Computed values

## MoVPt2Se8 [P2], 2D slab, 1L nanosheet
rVV10 results
electron affinity: 5.01 eV

## Pb4SnSe4Te(010) slab [Cm], d_slab = 6.5 Å
r²SCAN results
electron affinity: 3.91 eV